DFT results

Within DFT-HSE06, N on Si's site next to a vacancy of Si in diamond cubic Si (Fd-3m) (charge 0, spin 1/2, about Cs symmetry, nucleus: Si with 3 Si at 2.33 to 2.34 Å, with the most spin) is found to have a net spin on the atom (in its Voronoi cell) of 0.542 electrons, a net s spin on the atom (in its PAW sphere) of 0.035 electrons, a net p spin on the atom (in its PAW sphere) of 0.178 electrons and a net d spin on the atom (in its PAW sphere) of -0.002 electrons.